{"compound": "RbNaVTe3", "space_group": "Cmcm", "method": "r2SCAN+rVV10", "energy above the hull (EAH) [meV atom⁻¹]": 101, "cohesive energy E_c [eV/atom]": 3.18, "D_calc [g/cm³]": 4.13, "formation energy with SOC [eV/atom]": -0.772}
{"compound": "C11H11ClN2O4", "space_group": "P2_1", "method": "HSE06", "calculated E_g^dir [eV]": 5.00, "calculated SOC-corrected band gap [eV]": 4.94}
{"compound": "Fr3PoF8", "space_group": "I-42m", "method": "HSE06", "calculated E_gap [eV]": 0.86}
{"compound": "HfRuPtGa", "space_group": "I-4m2", "method": "r2SCAN", "real part of the dielectric function at 633 nm": 14, "ε″(633 nm)": 18}